Computed values

Ti<sub>2</sub>ScN (space group Cmmm, No. 65)
functional: r2SCAN meta-GGA
ρ: 4.25 g/cm3
energy above the convex hull of competing phases: 77 meV per atom
energy of cohesion: 5.57 eV/atom
density of states at the Fermi energy: 0.88 per eV per atom

Ta<sub>16</sub>Ba<sub>13</sub>O<sub>48</sub> (space group P-6m2, No. 187), neutral O-site vacancy, O-rich conditions
functional: r2SCAN meta-GGA
energy of formation: 5.89 eV

ordered MgHf<sub>0.5</sub>Ti<sub>0.5</sub>N<sub>2</sub> (space group C2/c, No. 15)
functional: r²SCAN+rVV10
Young's modulus: 374 GPa

α-CuN<sub>2</sub>O<sub>6</sub>
functional: r²SCAN+U+rVV10
largest local moment: 0.71 Bohr magnetons
magnetization: 0.00 T
energy of the lowest non-ferromagnetic order relative to the ferromagnetic state: -13 meV per magnetic atom

AgK<sub>2</sub>P (space group Cmcm, No. 63)
functional: HSE06 hybrid DFT
calculated bandgap energy: 1.83 eV

LaAcN2 (space group Pmm2), (010) slab
functional: band alignment in G0W0 (on r²SCAN's bands)
ionisation energy of the most stable surface (G₀W₀): 3.12 eV
G0W0 electron affinity: 1.91 eV

SiSe<sub>2</sub> (space group I4<sub>1</sub>/acd, No. 142)
functional: r2SCAN meta-GGA
formation enthalpy: -0.51 eV/atom
measured: SiSe2 (phase not stated): formation enthalpy = -177.6 kJ/mol, or -0.6136 eV/atom (single crystal, 298.15 K, fluorine combustion calorimetry)

TiScY<sub>2</sub>Ge<sub>2</sub> (space group Pccm, No. 49)
functional: r2SCAN meta-GGA
net magnetic moment μ: 0.08 μB per atom

BaF<sub>2</sub> (space group P-62m, No. 189)
functional: r2SCAN meta-GGA
bulk modulus B<sub>0</sub>: 68 GPa
measured: BaF2 (cubic, Fm-3m): bulk modulus = 57 GPa (polycrystal, 293 K)

Ru<sub>50</sub>Re<sub>9</sub>Ca (space group Pm, No. 6)
functional: r2SCAN meta-GGA
ρ: 13.58 g/cm3
energy above the convex hull of competing phases: 52 meV per atom
energy of cohesion: 6.42 eV/atom
density of states at the Fermi energy: 0.76 per eV per atom

SrBaGeO<sub>4</sub> (space group P2<sub>1</sub>2<sub>1</sub>2<sub>1</sub>, No. 19)
functional: r2SCAN meta-GGA
calculated bandgap energy: 4.84 eV

BaIn4O7 (space group C2/c)
functional: r2SCAN meta-GGA
net magnetic moment μ: 0.00 μB per atom

TiHf<sub>5</sub>C<sub>6</sub> (space group C2/m, No. 12)
functional: r2SCAN meta-GGA
r2SCAN-calculated oxygen adsorption energy ΔE_O: -0.19 eV

chalcopyrite CdGeAs<sub>2</sub>
functional: r2SCAN meta-GGA
formation enthalpy: -0.15 eV/atom
measured: formation enthalpy = -64.8 kJ/mol, or -0.168 eV/atom

Mo<sub>2</sub>Al<sub>4</sub>O<sub>9</sub> (space group C2/m, No. 12)
functional: r²SCAN+U
calculated smallest valence-to-conduction band separation at the same k-point: 3.89 eV

Mg(CN)2 (space group P-43m)
functional: G0W0 from r²SCAN
lowest direct QP gap from one-shot GW starting from r2SCAN: 11.32 eV
energy of the minimum direct gap above E<sub>g</sub> in r²SCAN-based G₀W₀: 0.13 eV